Calculated properties

## orthorhombic Mo2Ti2CN (No. 44), (010) face, 6.3 Å thick film
DFT (PBEsol) results
surface energy: 2.23 J/m²

## RuPt5Pd4 (P4/mmm), (110) surface, 7.7 Å film
DFT (PBEsol) results
surface energy: 2.26 J/m²

## trigonal Mg2B (No. 164), (11-20) face, 7.8 Å thick film
r2SCAN meta-GGA results
surface energy: 1.23 J/m²

## rock-salt GaTe (Fm-3m), (001) surface, 14.5 Å film
DFT (PBEsol) results
remark: doubtful
surface energy: 0.33 J/m²

## monoclinic Sn2Si5C (No. 8), (010) face, 5.8 Å thick film
r2SCAN meta-GGA results
surface energy: 1.17 J/m²

## tetragonal Au3TiMg2 (No. 123), (110) face, 8.9 Å thick film
DFT (PBEsol) results
surface energy: 1.18 J/m²

## cubic VTa3 (No. 225), (110) face, 6.8 Å thick film
DFT (PBEsol) results
surface energy: 2.57 J/m²

## CsNiBr3 (P63/mmc), (11-20) surface, 11.1 Å film
DFT-LDA results
remark: doubtful: it includes the strain energy of another functional's geometry
surface energy: 0.24 J/m²